In the lab, MnO (rocksalt, Fm-3m) shows a density of 5.45 g/cm³.
Q: What does r2SCAN+U give for MnO in Cccm?
A: The D_calc is 4.83 g/cc.

Q: What does r2SCAN+rVV10 give for TlAlTe2 in I4/mcm?
A: The D_calc is 6.52 g/cc, the energy relative to the most stable decomposition products is -100 meV/atom and the cohesive energy of the solid is 3.33 eV atom⁻¹.

Q: What does PBE+D3 give for CCl4 in I-42m?
A: The D_calc is 1.95 g/cc.

Q: What does r2SCAN meta-GGA give for K2LiVO4 in I-4?
A: The D_calc is 2.77 g/cc and the cohesive energy of the solid is 4.84 eV atom⁻¹.

Q: What does r2SCAN meta-GGA give for Au2In3Sb in I-42d?
A: The D_calc is 9.38 g/cc, the energy relative to the most stable decomposition products is 255 meV/atom, the cohesive energy of the solid is 2.77 eV atom⁻¹ and the DOS at the Fermi level is 0.37 per eV per atom.

Q: What does r2SCAN+U give for Li2CoO3 in C2/c?
A: The D_calc is 4.20 g/cc and the energy relative to the most stable decomposition products is -9 meV/atom.

Q: What does r2SCAN meta-GGA give for FeBe4Al in F-43m?
A: The D_calc is 3.63 g/cc, the cohesive energy of the solid is 4.10 eV atom⁻¹ and the DOS at the Fermi level is 0.26 per eV per atom.

Task: estimate the r2SCAN meta-GGA result for Li2RhBi in F-43m.
Answer: D_calc 8.28 g/cc, energy relative to the most stable decomposition products 62 meV/atom, cohesive energy of the solid 3.12 eV atom⁻¹ and DOS at the Fermi level 0.46 per eV per atom

Q: What does r2SCAN meta-GGA give for LiMn2CuP2 in P-4m2?
A: The D_calc is 4.43 g/cc, the energy relative to the most stable decomposition products is 14 meV/atom and the cohesive energy of the solid is 3.67 eV atom⁻¹.

Q: What does r2SCAN+U give for Ni5Cr2O8 in Immm?
A: The D_calc is 6.06 g/cc and the energy relative to the most stable decomposition products is 56 meV/atom.

Task: estimate the r2SCAN meta-GGA result for Cr(SeO3)2 in P-3.
Answer: D_calc 4.02 g/cc, energy relative to the most stable decomposition products 78 meV/atom and cohesive energy of the solid 3.98 eV atom⁻¹

Task: estimate the r2SCAN+U result for Sr2CoMoO6 in Fm-3m.
Answer: D_calc 5.70 g/cc and energy relative to the most stable decomposition products 8 meV/atom

As measured, CdGeO3 (diopside type, C2/c) has a density of 5.7 g/cm³ (direct density measurement).
Task: estimate the r2SCAN meta-GGA result for CdGeO3 perovskite in Pnma.
Answer: D_calc 7.54 g/cc, energy relative to the most stable decomposition products 82 meV/atom and cohesive energy of the solid 4.26 eV atom⁻¹

Q: What does r2SCAN+rVV10 give for Cs2AgAuBr6 in Fm-3m?
A: The D_calc is 5.63 g/cc, the energy relative to the most stable decomposition products is 13 meV/atom, the cohesive energy of the solid is 2.79 eV atom⁻¹ and the DOS at the Fermi level is 0.23 per eV per atom.

Task: estimate the r2SCAN+rVV10 result for Cs3AcBr6 in R-3c.
Answer: D_calc 4.00 g/cc, energy relative to the most stable decomposition products 58 meV/atom and cohesive energy of the solid 3.66 eV atom⁻¹

Q: What does rev-vdW-DF2 give for ThI3F in C2/m?
A: The D_calc is 5.90 g/cc.

Measurements on CdSnAs2 (I-42d) find a density of 5.72 g/cm³ (chalcopyrite).
Q: What does GGA-PBE give for chalcopyrite CdSnAs2?
A: The D_calc is 5.38 g/cc, the energy relative to the most stable decomposition products is -44 meV/atom, the cohesive energy of the solid is 2.60 eV atom⁻¹ and the DOS at the Fermi level is 0.004 per eV per atom.

Task: estimate the vdW-DF3-opt2 result for BiCdO2Br in P21/m.
Answer: D_calc 7.13 g/cc and energy relative to the most stable decomposition products -4 meV/atom

Task: estimate the r2SCAN meta-GGA result for NaPd2InO6 in Cmcm.
Answer: D_calc 5.22 g/cc and cohesive energy of the solid 3.91 eV atom⁻¹

Q: What does r2SCAN meta-GGA give for EuGaO3 in Pnma?
A: The D_calc is 7.94 g/cc and the cohesive energy of the solid is 5.34 eV atom⁻¹.

Task: estimate the r2SCAN meta-GGA result for GdBeSi in P-6m2.
Answer: D_calc 5.98 g/cc, energy relative to the most stable decomposition products 5 meV/atom, cohesive energy of the solid 4.82 eV atom⁻¹ and DOS at the Fermi level 0.48 per eV per atom

Task: estimate the r2SCAN meta-GGA result for Hf2AgCd in P4/nmm.
Answer: D_calc 11.72 g/cc, energy relative to the most stable decomposition products -17 meV/atom, cohesive energy of the solid 4.28 eV atom⁻¹ and DOS at the Fermi level 0.33 per eV per atom

Q: What does r2SCAN+U+rVV10 give for CrThO4 in I4_1/amd?
A: The D_calc is 6.70 g/cc and the energy relative to the most stable decomposition products is 120 meV/atom.

Q: What does r2SCAN+rVV10 give for Rb2CuCl4 in P2_1/c?
A: The D_calc is 3.05 g/cc, the energy relative to the most stable decomposition products is 51 meV/atom and the cohesive energy of the solid is 3.22 eV atom⁻¹.